At the DFT-PBEsol level, Ge1 Ni1 Y1 (Pnma, No. 62) (DFT-r2SCAN optimised structure, b0 < a0 < c0) shows a ballistic conductance per unit area across the (111) plane of 0.521 ×10¹⁵ S/m².

According to r2SCAN with spin–orbit coupling, Cd3 In1 (Pm-3m, No. 221) (remark: not checked against measurements; the lattice has imaginary phonons at 295 K in one or more functionals) has a ballistic conductance per unit area across the (001) plane of 0.875 ×10¹⁵ S/m², a ballistic conductance per unit area across the (110) plane of 0.868 ×10¹⁵ S/m², a ballistic conductance per unit area across the (111) plane of 0.856 ×10¹⁵ S/m² and a ballistic conductance per area, mean over all planes of 0.865 ×10¹⁵ S/m².

According to RPBE, Pt2Al3 (P-3m1) (remark: not checked against measurements) has a ballistic conductance per unit area across the (0001) plane of 0.323 ×10¹⁵ S/m², a ballistic conductance per unit area across the (10-10) plane of 0.474 ×10¹⁵ S/m², a ballistic conductance per unit area across the (11-20) plane of 0.474 ×10¹⁵ S/m², a ballistic conductance per unit area across the (10-11) plane of 0.434 ×10¹⁵ S/m² and a ballistic conductance per area, mean over all planes of 0.429 ×10¹⁵ S/m².

At the DFT-r2SCAN level, Hf1 Mo2 (P63/mmc, No. 194) (structure optimized with r2SCAN) shows a ballistic conductance per unit area across the (0001) plane of 0.420 ×10¹⁵ S/m², a ballistic conductance per unit area across the (10-10) plane of 0.499 ×10¹⁵ S/m², a ballistic conductance per unit area across the (11-20) plane of 0.504 ×10¹⁵ S/m² and a ballistic conductance per unit area across the (10-11) plane of 0.508 ×10¹⁵ S/m².